When Cd1 Mg1 Se1 Te1 [P3m1] is calculated with PET-MAD-S 1.6 (machine-learned potential), the incompressibility is 40 GPa.
We ran DFT (LDA) on ordered Ga₂S₁.₅Te₁.₅ [Immm] (at 2 GPa) and found that its average volume per atom is 20.5 A^3/atom.
We ran DFT-PBEsol on double perovskite Sr₂CuTeO₆ ((001) in-plane biaxial strain of +2.4%) and found that its computed band-gap energy is 0.00 eV.
When SnGe3Se2Te2 [Pm] (-2% biaxial strain in the (001) plane) is calculated with rev-vdW-DF2, the unit cell dimension a is 4.199 angstrom, the b is 4.066 angstrom, the lattice parameter c is 12.13 angstrom, the mass per unit volume is 6.056 g/cc, the average nearest-neighbor distance is 2.695 angstrom and the shortest Se–neighbor distance in the first coordination shell is 2.571 angstrom.
When Ba1 F6 Ga1 Na1 [P312] is calculated with DFT-PBE, the lowest ω_opt(Γ) (< 0 if imaginary) is 55.03 cm-1.
We ran r2SCAN+rVV10 on Ge2 S1 Se3 Sn2 [Pm] (+2.25% shear deformation between [001] and [100]) and found that its CBM effective mass is 0.32 m_0.
When Cd2 Se1 Te2 Zn1 [P3m1] is calculated with DFT-PBEsol (remark: doubtful: the gap is so narrow that the bands may be crossed or inverted), the computed band-gap energy is 0.11 eV.
When As1 Au1 Sr1 [P6₃/mmc] ((101̄0) in-plane biaxial strain of +1.5%) is calculated with DFT (r2SCAN), the lowest ω_opt(Γ) (< 0 if imaginary) is 47.67 cm-1.
We ran DFT-PBE on Cl1 H1 Na2 [R3̄m] ((101̄0) in-plane biaxial strain of -0.5%) and found that its lowest ω_opt(Γ) (< 0 if imaginary) is 123.1 cm-1, its ε∞ (isotropic average) is 2.766 and its polarization-averaged long-wavelength refractive index is 1.663.
When Ge1 O6 Zr2 [Immm] is calculated with DFT-PBEsol, the enthalpy of formation is -2.67 eV atom⁻¹.
When Cd2 Mg2 S1 Se1 Te2 [Pmm2] (+1% biaxial (001) strain at constant perpendicular cell length) is calculated with DFT-PBE, the CBM effective mass is 0.14 m_0.
When LaRu4P12 [Im-3] (-1.5% biaxial strain in the (001) plane) is calculated with PW91, the DOS within ~0.4 eV of EF is 0.169 states/eV per atom.
We ran DFT-PBEsol on Li2 S4 Sn1 Sr1 [I4̄2m] (at 2 GPa) and found that its εs is 10.3.
We ran DFT-PBE on Co1 Fe7 [P2/m] and found that its unit cell dimension a is 2.462 angstrom, its b is 4.012 angstrom, its lattice parameter c is 9.327 angstrom, its mass per unit volume is 8.141 g/cc, its average nearest-neighbor distance is 2.455 angstrom and its conventional unit-cell parameter β is 95.10 deg.
We ran Stillinger-Weber (force field) on ZnHg3S4 [Cm] (remark: without LO-TO splitting) and found that its ω_max(Γ) is 417 cm-1.
When Mg1 Se2 Sr1 [R3̄m] ((0001) in-plane biaxial strain of +0.75%) is calculated with PET-OMat-S+D3(BJ) (machine-learned potential), the average volume per atom is 24.9 A^3/atom.